HSE06 predicts that CsSrCO₃F in P6̄m2 has a volume per atom of 17.9 Å³ per atom. SevenNet-0 (machine-learned potential) gives the titanium nickel silicide TiNiSi₄ in P4/mmm (biaxially strained by +0.8% in the (100) plane) a strain energy per atom of 0.897 meV/atom and an avg. in-plane stress (+ = tension) of 1.183 GPa.